Simulation summary

| formula | system | functional | remark | length of the shortest adsorbate-to-surface F-Sn bond [Å] | length of the shortest adsorbate-to-surface O-Sn bond [Å] | length of the shortest adsorbate-to-surface C-O bond [Å] | shortest O-H···O hydrogen bond length, from the adsorbate's H to the acceptor [Å] | largest C-C bond length change, adsorbed minus free molecule [Å] | maximum change in C–F bond length upon adsorption [Å] |
|---|---|---|---|---|---|---|---|---|---|
| hexafluoroacetylacetone (enol) adsorbed on bare rutile SnO2(110) | coverage 0.78 per nm², intact | r²SCAN+rVV10 | at best metastable, as a reacted form is lower in r2SCAN+rVV10 | 2.30 | 2.03 | 1.47 | 1.74 | 0.132 | 0.122 |